Computed values

When an ordered monolayer of the alkyne C20H38 (R-C≡CH → RCC* + ½ H2, R = octadecyl) on pristine (111) facet of Cu (3.64 molecules per nm², 1 per cell) is calculated with optB88-vdW on rev-vdW-DF2 geometries (remark: this kind of calculation missed its lab check; such changes were mostly too negative; noisy by about 0.05 eV), the ΔΦ is -1.69 eV.
We ran r²SCAN+rVV10 on rev-vdW-DF2 geometries on an ordered monolayer of the carboxylic acid C3H6O2 (R-COOH → RCOO* + ½ H2, R = ethyl) on pristine (110) facet of Mo (4.77 molecules per nm², 1 per cell) (remark: this kind of calculation missed its lab check; such changes were mostly too negative; a carboxylate has bent over, and binds through its carbon too) and found that its ΔΦ is -0.96 eV.
When an ordered monolayer of the carboxylic acid C13H10O2 (R-COOH → RCOO* + H*, R = biphenyl-4-yl, H* on a surface anion) on bare α-Al2O3(0001) (3.41 molecules per nm², 2 per cell) is calculated with optB88-vdW on rev-vdW-DF2 geometries (remark: this kind of calculation missed its lab check; such changes were mostly too negative), the work function change upon coating (vacuum level shift, no band bending) is -1.34 eV.